Formula, Symmetry, System, Functional, Remark, Result
Os, P6_3/mmc, "suspended (0001)-oriented film, 0.65 nm in thickness,, 3 atomic layers, with 7.7 N atoms/nm² adsorbed in an ordered layer on the top face", r2SCAN, -, relaxed interlayer spacing (layers 1 and 2 from the top) 2.139 Å; relaxed interlayer spacing (layers 2 and 3 from the top) 2.100 Å
ScAl, Pm-3m, "free-standing 1.91 nm thick (110) film, 8 atomic layers", r2SCAN, -, relaxed interlayer spacing (layers 1 and 2 from the top) 2.400 Å; relaxed interlayer spacing (layers 2 and 3 from the top) 2.446 Å; relaxed interlayer spacing (layers 3 and 4 from the top) 2.367 Å
OsSi, Pm-3m, "suspended (110)-oriented film, 2.29 nm in thickness,, 11 atomic layers", r2SCAN, -, relaxed interlayer spacing (layers 1 and 2 from the top) 2.066 Å; relaxed interlayer spacing (layers 2 and 3 from the top) 2.077 Å; relaxed interlayer spacing (layers 3 and 4 from the top) 2.079 Å
TaN, P-6m2, "suspended (11-20)-oriented film, 2.94 nm in thickness,, 20 atomic layers", r2SCAN, "magnetic here, unlike the bulk, perhaps spuriously", relaxed interlayer spacing (layers 1 and 2 from the top) 1.339 Å; relaxed interlayer spacing (layers 2 and 3 from the top) 1.495 Å; relaxed interlayer spacing (layers 3 and 4 from the top) 1.466 Å
Ni2Al3, P-3m1, "suspended (10-10)-oriented film, 1.11 nm in thickness,, 10 atomic layers, both faces Al-terminated", r2SCAN, -, relaxed interlayer spacing (layers 1 and 2 from the top) 1.071 Å; relaxed interlayer spacing (layers 2 and 3 from the top) 1.182 Å; relaxed interlayer spacing (layers 3 and 4 from the top) 1.116 Å
Cu3Al, Pmmn, "suspended (001)-oriented film, 0.45 nm in thickness,, with the a axis shorter than b, 4 atomic layers, both faces Al/Cu-terminated and cut 0.77 Å above the next Cu layer", r2SCAN, -, relaxed interlayer spacing (layers 1 and 2 from the top) 0.375 Å; relaxed interlayer spacing (layers 2 and 3 from the top) 1.823 Å; relaxed interlayer spacing (layers 3 and 4 from the top) 0.375 Å
TaSi2, P6_222, "suspended (10-10)-oriented film, 1.2 nm in thickness,, 17 atomic layers, both faces Si-terminated and cut 0.66 Å above the next Si layer", r2SCAN, -, relaxed interlayer spacing (layers 1 and 2 from the top) 0.539 Å; relaxed interlayer spacing (layers 2 and 3 from the top) 0.661 Å; relaxed interlayer spacing (layers 3 and 4 from the top) 0.675 Å
CuAl2, I4/mcm, "suspended (110)-oriented film, 3.11 nm in thickness,, 29 atomic layers, both faces Al-terminated and cut 1.35 Å above the next Al layer, with 4.9 F atoms/nm² adsorbed in an ordered layer on the top face", r2SCAN, -, relaxed interlayer spacing (layers 1 and 2 from the top) 1.452 Å; relaxed interlayer spacing (layers 2 and 3 from the top) 0.634 Å; relaxed interlayer spacing (layers 3 and 4 from the top) 0.826 Å
TiAl, P4/mmm, "free-standing 1.85 nm thick (111) film, indices of the four-atom cell, 8 atomic layers", r2SCAN, "magnetic here, unlike the bulk, perhaps spuriously", relaxed interlayer spacing (layers 1 and 2 from the top) 2.305 Å; relaxed interlayer spacing (layers 2 and 3 from the top) 2.313 Å; relaxed interlayer spacing (layers 3 and 4 from the top) 2.316 Å
Co, P6_3/mmc, "suspended (0001)-oriented film, 0.79 nm in thickness,, 4 atomic layers, with 9.6 O atoms/nm² adsorbed in an ordered layer on the top face", PBEsol, -, relaxed interlayer spacing (layers 1 and 2 from the top) 1.976 Å; relaxed interlayer spacing (layers 2 and 3 from the top) 2.019 Å; relaxed interlayer spacing (layers 3 and 4 from the top) 1.924 Å